HSE06 run on ZnAl2S2TeSe (#1) finished: volume = 24 Å³/atom